First-principles data

DFT-HSE06 gives a vacancy of Zr in ZrSiO4 (I41/amd) (charge -1, spin 1/2, about C1 symmetry, nucleus: Zr with 8 O at 1.98 to 2.38 Å, 2.38 Å from the atom with the most spin) (remark: this charge is never the stable one; the state is in doubt; the isotropic part is numerically unsure by about 3 MHz; the isotropic part lacks core polarization) a smallest-magnitude principal value of the ⁹¹Zr hyperfine tensor of 7.01 MHz, a ⁹¹Zr hyperfine interaction tensor eigenvalue of second-largest magnitude of 7.34 MHz and an A(⁹¹Zr) principal value (largest in magnitude) of 8.11 MHz.
DFT-HSE06 predicts that the Zr-Zn pair (Zr_Al–Zn_Al) in alpha-Al2O3 (charge -1, spin 1/2, about C1 symmetry, nucleus: Zr with 6 O at 1.96 to 2.23 Å, part of the defect and with the most spin) (remark: hardly checked against measurements for such a metal; much of the isotropic part may be the PAW potential's error; the isotropic part is numerically unsure by about 3 MHz; the orbital term is left out, and may be large; the isotropic part lacks core polarization) has a smallest-magnitude principal value of the ⁹¹Zr hyperfine tensor of 103 MHz, a ⁹¹Zr hyperfine interaction tensor eigenvalue of second-largest magnitude of 116 MHz and an A(⁹¹Zr) principal value (largest in magnitude) of 191 MHz.
DFT-HSE06 gives the Zr-Zr pair (Zr_Hf–Zr_Hf) in HfO2 (Pca21, no. 29) (charge -1, spin 1/2, about C1 symmetry, nucleus: Zr with 7 O at 2.08 to 2.27 Å, part of the defect and with the most spin) (remark: hardly checked against measurements for such a metal; much of the isotropic part may be the PAW potential's error; the isotropic part is numerically unsure by about 3 MHz; the electron may be partly the host's own; the orbital term is left out, and may be large; the isotropic part lacks core polarization) a smallest-magnitude principal value of the ⁹¹Zr hyperfine tensor of 19.4 MHz, a ⁹¹Zr hyperfine interaction tensor eigenvalue of second-largest magnitude of 51.3 MHz and an A(⁹¹Zr) principal value (largest in magnitude) of 62.2 MHz.
DFT-HSE06 gives W on the Zr site in baddeleyite (ZrO2) (charge +1, spin 1/2, about C1 symmetry, nucleus: Zr with 7 O at 2.04 to 2.27 Å, 3.33 Å from the atom with the most spin) (remark: hardly checked against measurements for such a metal; the isotropic part is numerically unsure by about 3 MHz; the isotropic part lacks core polarization) a smallest-magnitude principal value of the ⁹¹Zr hyperfine tensor of -4.58 MHz, a ⁹¹Zr hyperfine interaction tensor eigenvalue of second-largest magnitude of -5.05 MHz and an A(⁹¹Zr) principal value (largest in magnitude) of -6.52 MHz.
DFT-HSE06 gives the Si-Si pair (Si_Hf–Si_Hf) in ordered Hf0.5Zr0.5O2 (Pc, no. 7) (polar orthorhombic phase, Hf and Zr in alternate (001) planes, charge -1, spin 1/2, about C1 symmetry, nucleus: Zr with 8 O at 2.15 to 2.62 Å, with the most spin) (remark: hardly checked against measurements for such a metal; this charge is never the stable one; much of the isotropic part may be the PAW potential's error; the isotropic part is numerically unsure by about 3 MHz; the orbital term is left out, and may be large; the isotropic part lacks core polarization) a smallest-magnitude principal value of the ⁹¹Zr hyperfine tensor of 77.8 MHz, a ⁹¹Zr hyperfine interaction tensor eigenvalue of second-largest magnitude of 131 MHz and an A(⁹¹Zr) principal value (largest in magnitude) of 147 MHz.